Calculated properties

When tetragonal K₂NiO₂ in I4/mmm, tetragonal is calculated with Boltzmann equation in r2SCAN+U, the proportion of κ_lat due to intermode phonon tunnelling at 300 K (Boltzmann transport, r²SCAN+U) is 5.00 % and the average frequency-normalised phonon broadening at 300 K from r2SCAN+U Boltzmann transport calculations is 3.90 %.
When tetragonal Mg₂TeSe(112) surface in P4̄m2, tetragonal is calculated with r2SCAN, the surface energy per unit area is 0.4 J/m².